Crystal  Symmetry  System  Method  Result
La₂MoO₆  #121  -  DFT-PBEsol  median optical transition energy 7.608 eV
Sr₈SnPbO₁₂  #148  uniaxial strain ∥ [11-20]: -1%  DFT-PBEsol  median optical transition energy 7.934 eV; E_strained − E_unstrained 0.400 meV atom⁻¹; axial stress under uniaxial loading (tensile positive) -1.045 GPa
K2LiScBr6  P4/mbm  -  DFT-HSE06  median optical transition energy 9.412 eV
Zr₂Pd₂InP  #122  +2.25% equibiaxial strain in (100)  DFT-r2SCAN  median optical transition energy 2.588 eV; E_strained − E_unstrained 10.79 meV atom⁻¹; ⟨σ_∥⟩ (tension positive) 3.823 GPa